Computed values

According to HSE06, rhombohedral Gd2Rh3Al (R-3m, No. 166) has a computed band gap of 0.0 eV.
At the r2SCAN+rVV10 level, tetragonal Sc4AlInSi4 (P4/m, No. 83) ([110], [001] shear strain component = +6.75%) shows a computed band gap of 0.0 eV.
At the HSE06 level, orthorhombic Mg2Cd2ZnSe5 (Imm2, No. 44) (keeping the Mg2Cd2ZnS5 lattice) shows a computed band gap of 2.9 eV.
At the LDA level, monoclinic Mg3Sn4GeO8 (Pm, No. 6) shows a computed band gap of 0.6 eV.